Computed values

Sr2MnRhO6 (space group P21/c, No. 14) by DFT (r2SCAN) → ΔHf -2.19 eV atom⁻¹
KLiCdS2 (space group P2/m, No. 10) by r2SCAN+rVV10 → ΔHf -1.24 eV atom⁻¹
KVBr3 (space group R-3c, No. 167) by r2SCAN+U+rVV10 → ΔHf -1.47 eV atom⁻¹
YAlO3 (space group Imma, No. 74) by DFT (r2SCAN) → ΔHf -3.61 eV atom⁻¹ [lab value: YAlO3 (perovskite, Pnma): formation enthalpy = -1813.4 kJ/mol (298 K)]